Calculated properties

crystal	symmetry	method	remark	mixing enthalpy with respect to P3m1 SnSi₃ and P3m1 CSi₃ [meV/atom]
SnC₃Si₁₂	P3m1, #156	DFT (PBE)	doubtful: it includes the strain energy of another functional's geometry	40.62